- Th4Pt3Au (Imm2): r²SCAN wavelength (dip in reflectance) 410 nm, reflectance (dip in reflectance) 35 %